Simulation summary

Q: What does rVV10 give for the (001) facet of orthorhombic FeLaSi₂ (space group Cmcm) (10.0 Å thick)?
A: The WF is 3.9 eV.

Q: What does rVV10 give for trigonal CoBr₂ (space group P-3m1)?
A: The net magnetization is 1.0 μB/atom.

Q: What does SevenNet-l3i5 (machine-learned potential) give for a neutral O monovacancy (next to 1 Ge and 2 Si) in orthorhombic ordered Si₀.₅Ge₀.₅O₂ (space group Cmmm) (24-atom cell, chemical potentials of the pure elements)?
A: The E_f is 4.4 eV.

Q: What does hybrid DFT (HSE06) give for a neutral Pd vacancy in Ca2Pd3Ga (space group R-3m) (24-atom cell, from the pure elements) (remark: doubtful: it includes the strain energy of another functional's geometry)?
A: The E_f is 2.3 eV.

Task: estimate the DFT (PBEsol) result for the (11-20) facet of trigonal AgRh₂Sr₆ (space group P-31m) (14.7 Å thick).
Answer: surface energy γ 0.6 J m⁻²

Q: What does DFT (PBEsol) give for a neutral Mg monovacancy (5-fold site) in orthorhombic MnMg₃N₃ (space group Cmcm) (28-atom cell, chemical potentials of the pure elements) (remark: doubtful: it includes the strain energy of another functional's geometry)?
A: The E_f is 3.1 eV.

Task: estimate the HSEsol result for a neutral Eu monovacancy in rhombohedral Eu₂PI (space group R-3m) (28-atom host supercell).
Answer: cell spin magnetic moment 89 μ_B and maximum spin magnetic moment on a single atom 6.902 μ_B

Q: What does optB88-vdW give for ScRhCoSi2 (space group I-4m2)?
A: The electronic DOS in a window of about ±0.4 eV centered on the Fermi energy is 0.512 states/eV per atom.

Q: What does rVV10 give for Se substituting for Br in Sc2S2BrI (space group Pmm2) (1 in 4)?
A: The cell spin magnetic moment is 0.999 μ_B and the maximum spin magnetic moment on a single atom is 0.486 μ_B.

Q: What does r2SCAN+SOC give for Re substituting for Mo in tetragonal CuPt₂Mo (space group P4/mmm) (1/8 substitution)?
A: The electronic DOS in a window of about ±0.4 eV centered on the Fermi energy is 0.537 states/eV per atom.

Q: What does revTPSS give for the (110) facet of cubic SrNaAs (space group F-43m) (15.1 Å thick) (remark: doubtful: it includes the strain energy of another functional's geometry)?
A: The surface energy γ is 0.5 J m⁻².

Task: estimate the optPBE-vdW result for the (010) facet of monoclinic LaN₂ (space group C2/c) (6.1 Å thick).
Answer: electronic DOS in a window of about ±0.2 eV centered on the Fermi energy 0.550 states/eV per atom

Q: What does TM give for hexagonal PtTi₃C₂ (space group P6₃/mmc)?
A: The electronic DOS in a window of about ±0.4 eV centered on the Fermi energy is 0.541 states/eV per atom.

Q: What does DFT (PBEsol) give for Al substituting for Pt in tetragonal PtRu (space group P4/nmm) (1/16 substitution)?
A: The substitution energy E_sub is -1.6 eV.

Task: estimate the optB88-vdW result for the (001) facet of orthorhombic Ni₂Pt (space group Cmcm) (9.2 Å thick) (remark: doubtful: it includes the strain energy of another functional's geometry).
Answer: surface energy γ 2.5 J m⁻²

Q: What does BEEF-vdW give for the (001) facet of monoclinic Ga₄SiO₈ (space group C2/m) (15.1 Å thick) (remark: doubtful: it includes the strain energy of another functional's geometry)?
A: The surface energy γ is 1.3 J m⁻².

Task: estimate the DFT (PBEsol) result for a neutral O vacancy (next to 2 Ru) in Ba3Ru2ZnO9 (space group P-3m1) (30-atom cell, from the pure elements).
Answer: E_f 3.8 eV

Q: What does DFT (r2SCAN) give for the (100) facet of tetragonal Ga₃RhCa (space group I4mm) (10.5 Å thick)?
A: The mean NN distance is 2.579 angstrom, the geometric slab thickness excluding atomic radii is 8.634 angstrom and the shortest interatomic distance d_min is 2.419 angstrom.

Q: What does MACE-MPA-0+D3(BJ) (machine-learned potential) give for the (11-20) facet of trigonal ordered Rb₀.₅K₀.₅ZnP (space group P-3m1) (6.1 Å thick)?
A: The surface energy γ is 0.7 J m⁻².

Q: What does BEEF-vdW give for La substituting for Ta in fergusonite TaGdO₄ (space group C2/c) (1/4 substitution)?
A: The cell spin magnetic moment is 26 μ_B and the maximum spin magnetic moment on a single atom is 6.750 μ_B.

Q: What does MS-B86bl give for orthorhombic FeOsP₂ (space group Pmc2₁)?
A: The E_form is -0.3 eV per atom.

Q: What does DFT (LDA) give for Pd3Au2SnAs2 (space group Cm) (remark: doubtful: it includes the strain energy of another functional's geometry)?
A: The E_form is -0.2 eV per atom.

Q: What does HISS give for tetragonal WRb₂ClBr₅ (space group I4mm)?
A: The electronic DOS in a window of about ±0.4 eV centered on the Fermi energy is 0.027 states/eV per atom.

Q: What does hybrid DFT (HSE06) give for orthorhombic AlGa₅As₂Sb₄ (space group Pmm2)?
A: The calculated maximum gap around the Fermi energy is 0.939 eV and the calculated E_gap (HOMO-LUMO) is 0.939 eV.